First-principles data

| formula | space group | case | theory | remark | spin density integrated over the atom's Voronoi cell [electrons] |
|---|---|---|---|---|---|
| monoclinic hafnia | - | lithium interstitial adjacent to substitutional calcium on the hafnium site, charge 0, spin 1/2, about C1 symmetry, nucleus: Hf with 7 O at 2.05 to 2.24 Å, 2.12 Å from the atom with the most spin | r2SCAN on HSE06 geometries | this charge is never the stable one | -0.006 |
| 4H-SiC | P63mc | Mg on Si's site next to Si on C's site, 4H polytype, charge +3, spin 1/2, on the quasi-cubic site of C and the quasi-cubic site of Si, about Cs symmetry, nucleus: Si with 4 C at 1.82 to 1.97 Å, 1 Mg at 2.39 Å and 3 Si at 2.45 to 2.49 Å, part of the defect, 4.29 Å from the atom with the most spin | PBEsol on HSE06 geometries | - | 0.001 |